Simulation summary

Ni14IrPt (Amm2) was studied in r2SCAN meta-GGA, where its μ_0M_s equals 0.71 T and its degree of spin polarisation at the Fermi energy equals -66 %. NiP4O11 (P21/c) was studied in r2SCAN+U, where its μ_0M_s equals 0.11 T.